Nb$_{Ta}$ (site 4 of 5) in Ta$_7$Mo (Pmmm) (1-in-28 replacement) was studied in HSE06, where its substitution energy equals 0.03 eV.
Cl$_{Se}$ (site 1 of 2) in Y$_4$ZnSe$_3$ (I4/mmm) (1-in-12 replacement) was studied in GAM (remark: doubtful: it includes the strain energy of another functional's geometry), where its substitution energy equals 0.33 eV.
Sr$_{Pb}$ (site 3 of 3) in Pb$_3$HfZr$_2$O$_9$ (P3m1) (1-in-9 replacement) was studied in optB88-vdW (remark: doubtful: it includes the strain energy of another functional's geometry), where its substitution energy equals -4.06 eV.
Within PET-OMAD-S (machine-learned potential), Ti$_{Sc}$ in Y$_5$Sc$_4$In$_4$ (P$\bar{1}$) (1-in-8 replacement) is found to have a substitution energy of 0.52 eV.